DFT results

Calculations on the tetragonal zirconia-type HfO$_2$(001)–CuPd(110) interface with r2SCAN+rVV10 (remark: this method failed a lab check: a work of adhesion's change between two substrates) yield an interfacial work of separation of 1.26 J m-2, a W$_{adh}$ (upper limit 2 × metal surface energy) of 1.26 J m-2 and a Young–Dupré contact angle of 111 degrees.
Calculations on the Zn(0001)/monolayer SnSe$_2$ junction with r2SCAN+rVV10 yield a work of separation without relaxation of 0.694 J m-2, an interlayer distance of 2.82 Å, a WF of the contact of 4.33 eV and an E$_{vac}$(with sheet) − E$_{vac}$(without sheet) of 0.736 eV.
With r2SCAN+rVV10, we obtain for monolayer MoTe2 on NiSi2(111) a work of separation without relaxation of 0.457 J m-2, an interlayer distance of 3.05 Å, a WF of the contact of 4.49 eV and an E$_{vac}$(with sheet) − E$_{vac}$(without sheet) of -0.210 eV.
Calculations on CaI2 on MoTe2 with r2SCAN+rVV10 with HSE06 band edges yield a CBO (CaI$_2$ relative to MoTe$_2$) of 1.25 eV.
Calculations on the cubic AlSb(110)/cubic SrS(100) interface with r2SCAN+rVV10 with HSE06 band edges yield a VBO (AlSb relative to SrS) of 1.79 eV and a CBO (AlSb relative to SrS) of -0.0711 eV.
With r2SCAN+rVV10, we obtain for CdI2-type PdTe$_2$(0001) on top of trigonal CaMg$_2$N$_2$(0001) a shortest nearest-neighbour distance across the interface of 2.97 Å and an interface dipole of 1.60 eV.
With r2SCAN+rVV10, we obtain for body-centered cubic V(100) on top of cubic LaP(100) (remark: this method failed a lab check: work of separation) an interfacial work of separation of 2.82 J m-2.
With r2SCAN+rVV10, we obtain for cubic ScAs(100) on top of cubic InP(100) a shortest nearest-neighbour distance across the interface of 2.84 Å.